[r2SCAN+rVV10] Na2 Rb1 Se4 Ta1 in I-42m, tetragonal: Ta–Se nearest-neighbor distance = 2.40 Å, Na–Se nearest-neighbor distance = 2.87 Å, Rb–Se nearest-neighbor distance = 3.59 Å
[r2SCAN meta-GGA] Al1 Cd1 F6 Tl1 in Imma, orthorhombic: hole effective mass along [010] = 3.3 m₀, hole eff. mass (a direction) = 12 m₀, hole effective mass along [001] = 14 m₀